First-principles data

crystal	system	method	remark	result
α-cristobalite SiO2(101) at a single-silanol coverage of 4.9 groups/nm²	etch step (*NH)(*O)2SiF + HF(g) + H2O(g) → (*NH)(*O)SiF2 + *OH + H2O(g) (HF breaking the Si-O back bond, with H2O as the proton's relay; NH in place of one of the site's O neighbours), 1.63 nm² cell	rev-vdW-DF2//r2SCAN+rVV10	r2SCAN+rVV10 missed its lab check on barriers	E_act (adsorbed reactants → TS) 1.19 eV; ETS (relative to separated reactants) -0.01 eV; reverse barrier from the adsorbed products 0.42 eV
clean silicon (001) 2×1 surface under an equibiaxial in-plane strain of +1.5%	reaction As (adatom) + Si (top layer) → As (top layer) + Si (adatom) (an adatom's exchange into the top layer), 2.44 nm² cell	rev-vdW-DF2//r2SCAN+rVV10	not checked against measurements; a bare dimer is flat rather than buckled in some state; a structure isn't fully relaxed; its electronic state is in doubt; on this stretched face a flat dimer may be lower; the path was followed in a higher electronic state	energy barrier 1.25 eV; Ea,rev (from an intermediate) 1.34 eV
H-terminated Si0.5Ge0.5(100)-(2×1) (one H per dimer atom)	reaction Si-H* + AsH3 → Si-AsH2* + H2, 1.22 nm² cell	ωB97M-V//r2SCAN+rVV10	r2SCAN+rVV10 missed its lab check on barriers; one random arrangement of the alloy	surface reaction barrier starting from the adsorbed state 2.47 eV; apparent activation energy relative to the separated reactants 2.17 eV
hydroxylated monoclinic ZrO2(-111), with 4.5 bridging OH per nm², carrying the product of O-H* + Ru(tmm)(CO)3 → O-Ru(CO)3(tmm·H)*	reaction Ru(CO)3(tmm·H)* + H2 → RuH(CO)3* + tmm·H2, 1.33 nm² cell	rev-vdW-DF2//r2SCAN+rVV10	not checked against measurements	surface reaction barrier starting from the adsorbed state 1.24 eV; apparent activation energy relative to the separated reactants 1.11 eV; ΔE, separated reactants → adsorbed products -0.48 eV; net reaction energy with reactants and products at infinite separation 0.54 eV; annealed-surface reaction energy, separated reactants to separated products -0.63 eV; product desorption energy 1.01 eV